Calculated properties

r²SCAN run on LaAgIn2 (space group Cmcm, no. 63) finished: field gradient Vzz (In) = 4.30 ×10²¹ V/m², field gradient's asymmetry (In) = 0.34, quadrupole coupling size (In) = 80.2 MHz, highest NQR line (In) = 13.2 MHz
r²SCAN run on Nd2Mo4O15 (space group P-1, no. 2) finished: elastic constant (C45) = -0.1 GPa, elastic constant (C46) = 1.6 GPa, elastic constant (C56) = 6.2 GPa
HSE06 run on Tl3Cu2F7 (space group I4/mmm, no. 139) finished: calculated band gap = 2.80 eV
r²SCAN run on Ba3CaSn2O6 (space group P-3m1) finished: electrons per atom (filled shells, Ba 5p) = 5.9, band centre from the valence band top (filled shells, Ba 5p) = -12.02 eV, electrons per atom (filled shells, Sn 5s) = 1.3, band centre from the valence band top (filled shells, Sn 5s) = -4.84 eV, electrons per atom (filled shells, Sn 5p) = 1.5, band centre from the valence band top (filled shells, Sn 5p) = -2.54 eV